Computed values

crystal; space group; case; functional; result
TiSiO4 (titanium orthosilicate); F-43m, #216; started as F-43m; rigid-ion Morse (force field); lowest ω_opt(Γ) (< 0 if imaginary) 80.54 1/cm
Ge3Si3N8; Imm2; -4.5% uniaxial strain along [100]; PBE; atomic volume 9.1 Å3/atom
Co3Ti3Si2Ge; P-6, #174; +2% biaxial strain in the (0001) plane; MS2; magnetic moment per atom 0.38 μB/atom
NbP (niobium phosphide); I4_1md, #109; -2% biaxial strain in the (001) plane; PBEsol; atomic volume 15.2 Å3/atom